DFT results

Tl2Au2Se3S [Amm2], -1.2% uniaxial strain along [010] by DFT (PBEsol) => DOS within ~0.2 eV of EF 0.116 states/eV per atom, total energy per atom referenced to zero strain 0.283 meV/atom, uniaxial tensile stress (negative in compression) -0.304 GPa
orthorhombic Al2La2Sc [Cmmm] by hybrid DFT (HSE06) => theoretical electronic band gap 0.00 eV